Task: estimate the rev-vdW-DF2 result for the reaction HfF2* → HfF* + F* on Si-terminated HfSi(210) (axes b < c < a) (remark: the barrier may be too low, as DFT didn't follow the whole path).
Answer: Hf-F separation at the saddle point for the dissociating bond 4.15 Å, imaginary frequency of the transition state (magnitude, rigid slab) 90 cm^-1, transition-state net Bader charge of the adsorbate -0.28 e and zero-point vibrational energy correction to the forward reaction barrier -0.02 eV